formula & space group & system & functional & result \\
\hline
SnWO$_4$ (tin tungstate) & #52 & Al at an interstitial site ($\mathrm{Al_{i}}$) & the study of a defect (r2SCAN, against HSE06's band edges) & defect formation energy E$_f$ (E$_F$ at midgap, most favorable chemical potentials) 1.32 eV; interstitial formation energy at mid-gap (elemental reference) -2.76 eV \\
ordered LaBr$_{0.25}$Cl$_{0.75}$ & #139 & - & r2SCAN+rVV10 & volume per atom 25.4 Å³ per atom \\